1. monoclinic TaMo₃N₄ (space group P2/m): r²SCAN mean distance from the Ta site to its 6 nearest neighbours 2.189 Å
2. monoclinic TaMoS₄ (space group Pm): PBE+D3(BJ) mean distance from the Ta site to its 6 nearest neighbours 2.447 Å
3. LiTaO3 (space group C2/c): GGA-PBE mean distance from the Ta site to its 6 nearest neighbours 2.002 Å
4. HfTaTe4 (space group P2/m): rev-vdW-DF2 mean distance from the Ta site to its 6 nearest neighbours 2.820 Å
5. orthorhombic Hf₂WTaO₈ (space group Cmmm): DFT-LDA (remark: doubtful) mean distance from the Ta site to its 6 nearest neighbours 2.027 Å
6. TaTi2VO8 (space group Cm): r²SCAN mean distance from the Ta site to its 6 nearest neighbours 1.991 Å
7. monoclinic WTa₅Cr₂N₈ (space group C2/m): GGA-PBEsol mean distance from the Ta site to its 6 nearest neighbours 2.178 Å
8. monoclinic GaTaS₂Se₂ (space group Pm): PBE+D3(BJ) mean distance from the Ta site to its 6 nearest neighbours 2.529 Å